Calculated properties

Ca4SeTe3 in Cmmm by DFT-PBEsol => volume 29.7 Å³/atom
B4InN5 in Imm2 by DFT-PBEsol => bulk modulus 302 GPa